Simulation summary

Formula; Symmetry; Case; Method; Remark; b(⁹¹Zr) (axial hf coupling, A∥ = a + 2b) [MHz]
m-zirconium dioxide; -; carbon incorporated on the oxygen sublattice paired with germanium incorporated on the zirconium sublattice, charge -1, spin 1/2, on the O site with 4 Zr at a mean 2.21 Å, about C1 symmetry, nucleus: Zr with 6 O at 2.05 to 2.30 Å and 1 C at 2.37 Å, 2.37 Å from the atom with the most spin; hybrid DFT (HSE06); "this charge is never the stable one; the isotropic part lacks core polarization"; -12.6
HZO; #7; silicon incorporated on the hafnium sublattice paired with tungsten incorporated on the hafnium sublattice, polar orthorhombic phase, Hf and Zr in alternate (001) planes, charge 0, spin 1, about C1 symmetry, nucleus: Zr with 7 O at 2.11 to 2.30 Å, 3.36 Å from the atom with the most spin; DD-PBE0 on HSE06 geometries; "hardly checked against measurements for such a metal; the isotropic part lacks core polarization"; -0.51